Calculated properties

r²SCAN gives trigonal CoNi2 [#164] a formation enthalpy of 0.01 eV atom⁻¹.
r²SCAN+rVV10 gives monoclinic Ti3Ta2WO14 [#11] a bulk elastic modulus of 134 GPa.
r²SCAN+rVV10, against HSE06's band edges predicts that hydrogen at an interstitial site (H_{i}) in rhombohedral Sn2TeI2 [#166] has a donor ionization energy ΔE_D from the conduction band edge of 0.98 eV, an acceptor transition level relative to the valence band maximum of 0.26 eV, a deepest defect energy level (above the VBM or below the CBM, whichever is closer) of 0.26 eV and a defect formation energy of interstitial hydrogen in the +1 charge state for E_F at the top of the valence band of 1.58 eV.
the study of a defect in HSE06 (with r²SCAN's lattice and size correction) gives hydrogen at an interstitial site (H_{i}) in w-boron monoarsenide a donor level below the CBM (HSE06) of 1.37 eV, an acceptor transition level of the defect above the valence band maximum (HSE06) of 0.54 eV, a min(E_T − E_V, E_C − E_T) for the deepest defect level in HSE06 of 0.54 eV and a H⁺ interstitial formation energy at the valence band edge with respect to gas-phase H2 (HSE06 hybrid functional) of 2.66 eV.
the study of a defect (r²SCAN, against HSE06's band edges) predicts that a sodium-on-zinc substitution (Na_{Zn}) in tetragonal LiZn2InTe4 [#82] has a defect formation energy E_f (E_F at midgap, most favorable chemical potentials) of 0.60 eV.
r²SCAN predicts that cubic La3Ga5O12 (lanthanum gallium garnet) [#230] has an atomic volume of 12.7 Å3/atom.
r²SCAN gives tetragonal MgMnAl2 [#129] a maximum local magnetic moment of 3.11 μ_B, a saturation magnetisation μ_0M_s of 0.55 T, an absolute spin polarisation at the Fermi level of 15 % and an energy by which FM order is favored over the best competing order of 5 meV per magnetic atom.
r²SCAN predicts that tetragonal PdAu6Cd [#139] has a net spin moment of 0.00 μ_B/atom.
GGA-PBEsol predicts that ScZr6TaN8 [Fm-3m] has a net spin moment of 0.00 μ_B/atom.
r²SCAN+rVV10 gives monoclinic Li5V4O12F [#14] an atomic volume of 10.2 Å3/atom.
r²SCAN predicts that Be2AlCN [P63cm] has a modulus of rigidity (G) of 129 GPa and a Young's modulus of 313 GPa.
r²SCAN+U gives La4Cu3WO12 [P21/c] a bulk elastic modulus of 122 GPa.
r²SCAN gives orthorhombic TlTa2S4 [#26] an atomic volume of 22.7 Å3/atom.
r²SCAN predicts that tetragonal Co14Ni [#136] has a modulus of rigidity (G) of 68 GPa and a Young's modulus of 183 GPa.
r²SCAN predicts that the cubic Ba2TiSnO6 (110) surface [#225] has an E_surf of 1.28 J/m^2.
r²SCAN+rVV10 predicts that cubic CsPaS3 [#221] has an atomic volume of 29.2 Å3/atom.
r²SCAN+U gives orthorhombic Ho2Mn2O7 [#44] a modulus of rigidity (G) of 102 GPa and a Young's modulus of 260 GPa.
r²SCAN predicts that the tetragonal Ag2BeSnS4 (001) surface [#121] has an E_surf of 0.53 J/m^2.
r²SCAN gives orthorhombic Ti3RuO8 [#71] a modulus of rigidity (G) of 110 GPa and a Young's modulus of 286 GPa.
r²SCAN gives Tc3C2 [P-6m2] a density of 9.89 g/cc, an E_hull (compound itself excluded from the hull) of 39 meV/atom, an E_coh of 6.84 eV atom⁻¹ and a density of states at the Fermi energy of 0.32 per eV per atom.
r²SCAN gives cubic BaCaAlTaO6 [#216] an atomic volume of 12.0 Å3/atom.
r²SCAN+rVV10 gives tetragonal BaNd2PdO5 [#127] (remark: 4f moments left out) a net spin moment of 0.00 μ_B/atom.
r²SCAN gives a neutral platinum-site vacancy (V_{Pt}) in rhombohedral Mg12Pt8Zn5 [#160] a total magnetic moment change ΔM upon vacancy formation of 0.00 μ_B.
r²SCAN gives the tetragonal ZrNbC2 (100) surface [#141] a WF of 3.34 eV.